compound  method  minimum bond length from adsorbed-species phosphorus to surface ruthenium [Å]  minimum bond length from adsorbed-species phosphorus to surface aluminum [Å]  minimum bond length from adsorbed-species hydrogen to surface aluminum [Å]  longest P–H bond in the adsorbed species [Å]
PH3 adspecies on the Al termination of RuAl(100)  rev-vdW-DF2  2.51  2.52  1.74  1.71